Computed values

DD-r²SCAN predicts that Sc on Hf's site next to interstitial H in HfZrO4 (space group Pc) (an ordered alloy, in its lowest form at each charge) (remark: not checked against measurements) has a relaxation volume (charge 0) of 1.6 Å³, a slope of the formation energy with tensile biaxial strain in the (001) plane (charge 0) of -14 meV/% and a slope of the formation energy with tensile strain under uniaxial stress along [100] (charge 0) of -5 meV/%. HSE predicts that a pair made of substitutional C on the Al site and substitutional La on the Al site in alpha-Al2O3 (space group #167) (in its lowest form at each charge) (remark: not checked against measurements) has a relaxation volume (charge 0) of 19.9 Å³.